First-principles data

Ca$_4$Al$_2$Sb$_2$Se$_3$ [C2/m, #12] was studied in r²SCAN, where its density equals 3.86 g/cm³, its energy above competing phases equals 97 meV/atom and its cohesive energy equals 4.00 eV/atom.

Within r²SCAN, rubidium magnesium aluminum germanide (Rb$_2$MgAlGe$_2$) [P$\bar{4}$m2, #115] is found to have a density of 3.51 g/cm³, an energy above competing phases of 42 meV/atom, a cohesive energy of 2.64 eV/atom and a states at Fermi level of 0.46 per eV per atom.

Pb2(BF4)F3 [P-1] was studied in r2SCAN+rVV10, where its density equals 6.65 g/cm³, its energy above competing phases equals -13 meV/atom and its cohesive energy equals 4.71 eV/atom.

Within r2SCAN+U, K$_{16}$CoMo$_7$O$_{30}$(O$_2$) [Pm, #6] is found to have a density of 3.05 g/cm³.

Within r²SCAN, tungsten rhenium silicide (W$_4$ReSi$_{10}$) [I4/m, #87] is found to have a density of 9.99 g/cm³, an energy above competing phases of 28 meV/atom, a cohesive energy of 6.04 eV/atom and a states at Fermi level of 0.24 per eV per atom.

titanium tantalum silicide (TiTaSi$_4$) [F222, #22] was studied in r²SCAN, where its density equals 6.64 g/cm³, its energy above competing phases equals 14 meV/atom and its states at Fermi level equals 0.23 per eV per atom.

Within GGA-PBEsol, lithium magnesium palladium fluoride (LiMg$_4$PdF$_{12}$) [P2$_1$2$_1$2, #18] is found to have a density of 3.57 g/cm³ and an energy above competing phases of 30 meV/atom.

Within r2SCAN+rVV10, X1-Gd$_2$SiO$_5$ is found to have a density of 6.85 g/cm³, an energy above competing phases of -44 meV/atom and a cohesive energy of 7.08 eV/atom. Experiment gives it a density of 6.7 g/cm³ (scintillator).

Within r²SCAN, ZnInAlTiN$_4$ [Pc, #7] is found to have a density of 5.22 g/cm³, an energy above competing phases of 21 meV/atom and a cohesive energy of 4.86 eV/atom.

Within r²SCAN, BaSiO3 [P63/mmc] is found to have a density of 5.49 g/cm³, an energy above competing phases of 191 meV/atom and a cohesive energy of 6.10 eV/atom. As measured, BaSiO3 (P212121) has a density of 4.4 g/cm³ (given as specific gravity).

AgAlPo$_2$ [I$\bar{4}$2d, #122] was studied in r2SCAN+rVV10, where its density equals 6.87 g/cm³, its energy above competing phases equals 41 meV/atom and its cohesive energy equals 3.08 eV/atom.

Within r2SCAN+rVV10, thallium dysprosium indium selenide (TlDy$_4$In$_3$Se$_8$) [P$\bar{6}$m2, #187] is found to have a density of 6.80 g/cm³ and an energy above competing phases of 30 meV/atom.